Computed values

WCrO4 in Cmmm / DFT (PBEsol) (remark: doubtful: the cell's symmetry or starting geometry may have kept it from a lower structure) / cell volume per atom 10.4 Å3/atom
VFeSb in F-43m / DFT (r2SCAN) / isotropic Poisson ratio (VRH) 0.326 / vL (polycrystal) 5.780 km s⁻¹ / polycrystalline shear wave velocity 2.935 km s⁻¹ / Debye temperature (elastic) 389.7 K
HfTiZr2O8 in I-42m, -1.5% uniaxial strain along [001] / DFT (r2SCAN) / cell volume per atom 10.9 Å3/atom
LiScO2 in P63/mmc / DFT (r2SCAN) / harmonic mean of the directional hole effective masses 1.178 mₑ
2H-WS2 / rev-vdW-DF2 / computed lowest direct bandgap 1.847 eV; vs measured: smallest direct gap = 2.0 eV (300 K, A exciton transition energy, exciton binding not added)
CdZnTe2 in P3m1 / TPSS / electron band mass 0.10 mₑ
Ca3GeO in Pm-3m, on the lattice of Ca3PbO / DFT (PBEsol) / modulus of rigidity (Hill average) 43.25 GPa / Young's modulus (Voigt–Reuss–Hill average) 97.86 GPa / stiffness matrix element C11 97.36 GPa / stiffness matrix element C12 17.69 GPa / stiffness matrix element C44 45.69 GPa
Mo3Fe3AlGe in Pm, +2.4% biaxial strain in the (010) plane, other dimensions held / DFT (PBE) / mean NN distance 2.616 angstrom / minimum distance from Fe to its nearest neighbors 2.534 angstrom / maximum distance from Fe to its first-shell neighbors 2.967 angstrom
InGaAlSb3 in P3m1, -3.6% biaxial strain in the (0001) plane, other dimensions held / DFT (PBEsol) / computed lowest direct bandgap 0.186 eV
Hf3CN2 in C2/m, C2/m order with 44% unlike pairs / rSCAN (remark: doubtful: it includes the strain energy of another functional's geometry) / formation enthalpy -1.80 eV atom⁻¹
Au7Cu in C2/m, +3% biaxial strain in the (100) plane / PBE+D3 (remark: doubtful: the k-mesh, or the interpolation on it, may be too coarse) / density of states N(E) averaged over approximately EF ± 0.2 eV 0.291 states/eV per atom
low quartz (SiO2), -2.4% biaxial strain in the (0001) plane / PW91 / E_strain 3.366 meV per atom / mean in-plane normal stress in the tension-positive convention -2.017 GPa
KNaPt4Se3S3 in Cm, +0.8% biaxial strain in the (001) plane / DFT (PBE) (remark: doubtful) / electron band mass 0.41 mₑ
InGaN2 in P3m1, at 6 GPa / PET-MAD-S 1.6 (machine-learned potential) / cell volume per atom 13.0 Å3/atom
Ni4OF6 in P63mc / PBE+U / total magnetic moment per atom 0.00 Bohr magnetons per atom
ScGe2SbTe5 in P3m1 / SCAN (remark: doubtful: it includes the strain energy of another functional's geometry) / formation enthalpy -0.41 eV atom⁻¹
LiF / hybrid DFT (HSE06) / computed band-gap energy 11.08 eV; vs measured: band gap = 13.7 eV (single crystal, optical absorption)
Pd6Si2Ge in P-6 / DFT (PBEsol) / cell parameter a 6.536 angstrom / cell length c 3.447 angstrom / calculated density 9.991 g/cm³ / mean NN distance 2.475 angstrom
NbMoSe3Te in P3m1, -0.8% biaxial strain in the (0001) plane / PBE+D3(BJ) / cell volume per atom 21.2 Å3/atom
ThNi2Ge2 in I4/mmm, -0.75% biaxial strain in the (001) plane / DFT (PBEsol) / computed band-gap energy 0.00 eV
ErFe5Sn in Pnma / DFT (PBE) / cell volume per atom 14.9 Å3/atom
LuSH in P4/nmm / LDA (VWN) (remark: doubtful: the gap is so narrow that the bands may be inverted) / electron band mass 0.35 mₑ
Ge2SSe in R-3m / DFT (PBEsol) / stiffness matrix element C44 72.18 GPa / isotropic Poisson ratio (VRH) 0.206 / vL (polycrystal) 5.116 km s⁻¹ / polycrystalline shear wave velocity 3.112 km s⁻¹ / Debye temperature (elastic) 371.8 K
In2Al2PAs3 in Cm, -1.6% uniaxial strain along [010] / PET-OMAD-S (machine-learned potential) / cell volume per atom 24.5 Å3/atom
stannite Cu2ZnGeSe4, +3% biaxial strain in the (001) plane, other dimensions held / DFT (PBEsol) / mean NN distance 2.436 angstrom / minimum distance from Ge to its nearest neighbors 2.464 angstrom / maximum distance from Ge to its first-shell neighbors 2.464 angstrom
RhPtAl2 in P4/mmm, -0.75% biaxial strain in the (001) plane / DFT (PBEsol) / softest optical mode frequency at q = 0 (negative if unstable) 106.1 cm⁻¹
MgCdZn2S4 in P3m1, -0.75% biaxial strain in the (0001) plane / HSE06+D3(BJ) / computed band-gap energy 2.79 eV
Nb2Se5 in Cmmm / DFT (r2SCAN) (remark: doubtful) / N(EF) 0.801 states/eV per atom
2H-SiC in P63mc, +1.5% biaxial strain in the (0001) plane / PBE0 / computed band-gap energy 4.06 eV; vs measured: unstrained SiC (2H, P63mc): band gap = 3.2 eV
Bi-II / DFT-LDA / density of states N(E) averaged over approximately EF ± 0.2 eV 0.579 states/eV per atom
TiCrC2 in P4/mmm / MACE-MPA-0 (machine-learned potential) (remark: not the ground state) / formation enthalpy -0.40 eV atom⁻¹
Pb2SiC in Cm / MACE-MPA-0 (machine-learned potential) (remark: without LO-TO splitting) / ω_max(Γ) 587 cm⁻¹